First-principles data

Cs2Ag2ZnHgSe4 (C222, no. 21) | HSE | mean bond length at the Zn site for 8-fold coordination: 2.846 Å
V6Mo3Al2Zn (Immm, no. 71) | GGA-PBEsol | mean bond length at the Zn site for 8-fold coordination: 2.600 Å
V6Mo3AlZn2 (Immm, no. 71) | GGA-PBEsol | mean bond length at the Zn site for 8-fold coordination: 2.603 Å